Simulation summary

Compound & Symmetry & Theory & Result \\
\hline
orthorhombic Co₅Zn₃ & Cmmm & r²SCAN & number of 3d electrons per cobalt atom in filled states 7.8; centroid of the occupied Co 3d PDOS (E_F = 0) -2.79 eV; number of 3d electrons per zinc atom in filled states 10; centroid of the occupied Zn 3d PDOS (E_F = 0) -7.79 eV \\
rhombohedral HgSbAs & R3m & r2SCAN+rVV10 & number of 5d electrons per mercury atom in filled states 10; centroid of the occupied Hg 5d PDOS (E_F = 0) -6.83 eV; number of 5s electrons per antimony atom in filled states 1.8; centroid of the occupied Sb 5s PDOS (E_F = 0) -9.54 eV; number of 5p electrons per antimony atom in filled states 3.1; centroid of the occupied Sb 5p PDOS (E_F = 0) -3.94 eV \\
hexagonal LaHg₂ & P6/mmm & r²SCAN & number of 5d electrons per lanthanum atom in filled states 2.6; centroid of the occupied La 5d PDOS (E_F = 0) -2.12 eV; number of 4f electrons per lanthanum atom in filled states 0.2; centroid of the occupied La 4f PDOS (E_F = 0) -1.35 eV; number of 5d electrons per mercury atom in filled states 9.9; centroid of the occupied Hg 5d PDOS (E_F = 0) -7.72 eV \\
monoclinic RbUF₅ & P2₁/c & r2SCAN+U & number of 2p electrons per fluorine atom in filled states 5.5; centre of gravity of the occupied F 2p states with respect to the top of the valence band -4.58 eV \\